Calculated properties

formula, space group, case, functional, remark, result, measured
Y6FeSb2, P-62m, -, HSE06, -, density of states N(E) averaged over approximately EF ± 0.4 eV 0.624 states/eV per atom; spin polarization ratio near the Fermi energy 28.74 %; maximum local spin moment 2.891 μ_B, -
TlSbO3, R-3, "Cl substitutional on O, 1 in 18", BLYP, -, computed largest energy gap near the Fermi level 1.539 eV; computed electronic gap between occupied and empty levels 0.324 eV, -
Ti2MoPd, Fm-3m, "(110) surface, 11.0 Å film", HSE12s, -, computed bandgap energy 0.00 eV, -
Ti6Ga2C, P4/mmm, "neutral Ti vacancy (12-fold site), 36-atom cell", r2SCAN, -, density of states N(E) averaged over approximately EF ± 0.4 eV 0.905 states/eV per atom, -
Tl2ZnI4, P21, "neutral Zn vacancy, 28-atom cell, from the pure elements", r2SCAN, -, ΔEf 3.28 eV, -
TiPtSi2, Pmn21, -, r2SCAN+SOC, doubtful: it includes the strain energy of another functional's geometry, formation energy per atom -0.56 eV/atom, -
MgPbSnS3, P3m1, "(11-20) surface, 7.9 Å film", HSE06, -, ionisation energy 5.07 eV, -
PdAgZn2, P4/mmm, "(110) surface, 6.0 Å film", PBEsol, -, γ_surf 1.32 J/m2, -
MgBePb2As4, I-4, -, HSE06, -, computed bandgap energy 0.39 eV, -
Sr3RhN3, P63/m, "neutral N vacancy, 28-atom cell, from the pure elements", r2SCAN, -, ΔEf 1.24 eV, -
Sc3URe8, P3m1, -, HSE06, doubtful: it includes the strain energy of another functional's geometry, mixing enthalpy with respect to P63/mmc URe2 and P63/mmc ScRe2 -9.695 meV per atom, -
CoPt, I41/amd, "(110) surface, 9.2 Å film", SevenNet-l3i5 (machine-learned potential), -, γ_surf 2.45 J/m2, -
PdNi2B, Cmcm, "C substitutional on B, 1 in 6", vdW-DF-cx, -, density of states N(E) averaged over approximately EF ± 0.4 eV 0.698 states/eV per atom, -
Sr2YSbO6, P21/c, "Cl substituting for O (site 3 of 3), 1 in 24", r2SCAN+D3(BJ), -, total spin moment ms of the cell 1 μ_B; maximum local spin moment 0.168 μ_B, -
ordered YTe0.5Se0.5, R3m, "neutral Y vacancy (site 2 of 2), 28-atom cell", r2SCAN, -, density of states N(E) averaged over approximately EF ± 0.4 eV 0.333 states/eV per atom, -
ZrTe5, Cmcm, "Pd substituting for Zr, 1 in 6", r2SCAN+rVV10, -, unit cell dimension a 3.984 Å; lattice constant b 14.76 Å; cell length c 13.86 Å; average nearest-neighbor distance at the 8-coordinate dopant site 2.986 Å; atomic volume change ΔΩ/Ω0 0.285 %, -
Nb3SnS6, P6322, "Ta substitutional on Nb (site 2 of 2), 1 in 12", r2SCAN, -, substitution energy 0.14 eV, -
NbW3S7Te, P3m1, "neutral S vacancy (site 1 of 7), 36-atom cell", LDA, -, density of states N(E) averaged over approximately EF ± 0.4 eV 0.249 states/eV per atom, -
TiPt3, I4/mmm, "(100) surface, 3.9 Å film", MEAM (force field), -, γ_surf 2.80 J/m2, -
InAl2As3, Cmc21, "(110) surface, 12.3 Å film", WC, doubtful: it includes the strain energy of another functional's geometry, γ_surf 0.65 J/m2, -
TiCoNiCu, F-43m, "Rh substituting for Ni, 1 in 8", r2SCAN+rVV10, -, substitution energy -0.58 eV, -
CeIrGe3, I4mm, -, PBEsol, -, unit cell dimension a 4.370 Å; cell length c 9.973 Å, a = 4.401 Å (BaNiSn3 type)
In2AlAs2Sb, Cm, "(010) surface, 10.8 Å film", r2SCAN, -, electron affinity χ 3.97 eV, -
cesium hydride (CsH), P-6m2, "neutral Cs vacancy, 36-atom cell, Cs-rich", r2SCAN, -, ΔEf 2.92 eV, -